Crystal & Symmetry & Theory & Remark & Compound formation energy from RPA total energies [eV atom⁻¹] \\
\hline
NiScSi & Pnma & the RPA on formation and cohesion (on PBEsol's orbitals) & - & -0.87 \\
NaTlSn2 & I4/mmm & the RPA on formation and cohesion (on PBEsol's orbitals) & from white Sn & -0.11 \\